Within HISS + one-dimensional multiphonon theory with HSE06 coupling, a pair made of the Ga vacancy and a Mg atom occupying a Ga lattice site (V(Ga)–Mg(Ga)) in beta-Ga2O3 (C2/m) (4-fold O-coordinated Ga site (mean distance 1.84 Å) and 6-fold O-coordinated Ga site (mean distance 2.00 Å), total magnetic moment 2 μB for q = -2 and 1 μB for q = -3, metastable configuration for q = -3) (remark: the pair isn't bound at some charges; its two charges lie on unlike sites; such values missed their lab check badly, and real capture can be far faster) is found to have a direct multiphonon capture cross-section at 300 K (electron capture at charge -2) of 7.1e-20 cm².
Within HISS + one-dimensional multiphonon theory with HSE06 coupling, a pair made of an O interstitial and the Si vacancy (O(i)–V(Si)) in 4H-CSi (P63mc) (Si site with quasi-cubic stacking, spin magnetic moments of 1 μB in the -1 charge state and 0 μB in the -2 charge state, with the -1 state in a metastable atomic configuration) (remark: the same atoms are lower as another defect; such values missed their lab check badly, and real capture can be far faster) is found to have a direct multiphonon capture cross-section at 300 K (electron capture at charge -1) of 4.1e-17 cm².
Within r2SCAN + one-dimensional multiphonon theory with HSE06 coupling, a pair made of a H interstitial and an Al atom occupying a Ga lattice site (H(i)–Al(Ga)) in wurtzite GaN (P63mc) (spin-polarized, total moment 1 μB at charge state 0 and 0 μB at charge state -1) (remark: one charge is never the lowest (negative U); the pair isn't bound at some charges; other routes probably dominate; such values missed their lab check badly, and real capture can be far faster) is found to have a direct multiphonon capture cross-section at 300 K (hole capture at charge -1) of 1.4e-15 cm².
Within HISS + one-dimensional multiphonon theory with HSE06 coupling, a pair made of a Cl interstitial and substitutional Se (Cl(i)–Se(Si)) in diamond cubic Si (Fd-3m) (spin-polarized, total moment 0 μB at charge state +1 and 1 μB at charge state 0) (remark: it has rearranged away from the named sites; depends on the cell's size; from an extrapolated curve; other routes probably dominate; near or past the s-wave limit, so it only shows fast capture; such values missed their lab check badly, and real capture can be far faster) is found to have a direct multiphonon capture cross-section at 300 K (electron capture at charge +1) of 1.3e-13 cm².